Calculated properties

| Crystal | Symmetry | Theory | Remark | Result |
|---|---|---|---|---|
| Y3SeBr4Cl3 | P3m1 | r2SCAN+rVV10 | - | distance to the next valence band 0.05 eV |
| In5AgRh4 | P4/mmm | r2SCAN meta-GGA | - | reflectance (450 nm) 47 %; reflectance (550 nm) 50 %; reflectance (633 nm) 53 %; reflectance (650 nm) 54 % |
| Sr6CoRu2O12 | C2/m | r2SCAN+U | - | electron density of states mass 24 m_e; effective density of conduction states at 300 K 2.9e+21 per cm³; distance to the next conduction band of its spin 0.00 eV; hole mass 5.7 m_e; hole density of states mass 9.3 m_e; effective density of valence states at 300 K 7.1e+20 per cm³ |
| Sr4PbO5 | I4 | r2SCAN meta-GGA | - | electron density of states mass 1.3 m_e; effective density of conduction states at 300 K 3.8e+19 per cm³; distance to the next conduction band 0.57 eV; hole mass 0.92 m_e; hole density of states mass 5.5 m_e; effective density of valence states at 300 K 3.3e+20 per cm³ |
| Cs3LaEr2Se6 | C2/m | r2SCAN+rVV10 | 4f levels left out | energy above hull 8 meV/atom; density 5.70 g/cm³ |
| Nb3TiCa3N8 | R-3m | r2SCAN meta-GGA | - | colour CIELAB (L*) 64; colour CIELAB (a*) -2; colour CIELAB (b*) -4; colour CIELAB (C*) 4 |
| Sr2Mg3Cu2 | C2/m | r2SCAN meta-GGA | metallic, and in good metals electrons carry most of the heat | bulk over shear modulus 1.81; longitudinal sound speed 4.14 km/s; transverse sound speed 2.33 km/s; mean sound speed 2.60 km/s; Debye temperature 263 K; minimum lattice thermal conductivity 0.57 W/(m K) |
| Zn4Pd2Ir | I4/mmm | r2SCAN meta-GGA | - | reflectance (450 nm) 48 %; reflectance (550 nm) 53 %; reflectance (633 nm) 52 %; reflectance (650 nm) 53 % |